{"formula": "Ti4CoPd", "sg": "P4/mmm", "case": "neutral Ti vacancy (V_Ti) (13-fold site), supercell size: 24 atoms, reference: pure elements", "xc": "DFT (r2SCAN)", "formation energy [eV]": 3.30}
{"formula": "TaSn2", "sg": "P6222", "case": "(11-20) surface, 6.2 Å film", "xc": "DFT (r2SCAN)", "work function [eV]": 4.20}
{"formula": "L12 VPd3", "case": "Y incorporated on the Pd sublattice (Y_Pd), on 1 of 24 sublattice sites", "xc": "DFT-LDA", "remark": "doubtful: it includes the strain energy of another functional's geometry", "ΔE_sub [eV]": 0.51}
{"formula": "Sc3InBi2O4", "sg": "Amm2", "xc": "DFT (r2SCAN)", "formation energy [eV atom⁻¹]": -2.34}
{"formula": "La4ZnCdAs8", "sg": "I-42m", "xc": "PET-MAD-S 1.6 (machine-learned potential)", "remark": "doubtful: the cell and its end members may not have kept one structure", "ΔH_mix relative to La2ZnAs4 (P-4m2) and La2CdAs4 (P-4m2) [meV per atom]": 8.507}
{"formula": "Li2TiO3", "sg": "C2/c", "case": "(010) surface, 12.8 Å film", "xc": "DFT (r2SCAN)", "average nearest-neighbour interatomic distance [Å]": 1.933, "film thickness t from the outermost nuclear positions [Å]": 11.90, "shortest nearest-neighbor distance [Å]": 1.783}
{"formula": "LaScAu4In2", "sg": "R-3m", "xc": "mBEEF", "D(E) averaged from about 0.4 eV below to about 0.4 eV above EF [states/eV per atom]": 0.434}
{"formula": "strontium metavanadate (SrV2O6)", "sg": "C2/c", "case": "(001) slab, 5.6 Å thin film", "xc": "PBEsol+U", "remark": "doubtful: it includes the strain energy of another functional's geometry", "surface energy γ [J/m2]": 0.42}
{"formula": "W5CrN6", "sg": "P3m1", "case": "neutral W vacancy (V_W) (site 5 of 5), cell size N_atoms = 48", "xc": "PBEsol+DMFT", "maximum dynamically screened moment of a d shell in the paramagnetic state [μB]": 1.710, "largest instantaneous d-shell magnetic moment [μB]": 2.416}
{"formula": "Sc3Rh2", "sg": "P-3m1", "case": "(0001) slab, 11.0 Å thin film", "xc": "DFT-LDA", "remark": "doubtful", "D(E) averaged from about 0.2 eV below to about 0.2 eV above EF [states/eV per atom]": 0.803}
{"formula": "Sc2HfN3", "sg": "P-3m1", "case": "neutral Sc vacancy, 24-atom cell", "xc": "DFT (PBEsol)", "D(E) averaged from about 0.4 eV below to about 0.4 eV above EF [states/eV per atom]": 0.099}
{"formula": "MoReS2Se2", "sg": "Pm", "case": "free-standing 2D crystal, 2 monolayers", "xc": "TASK", "theoretical energy band gap [eV]": 0.00}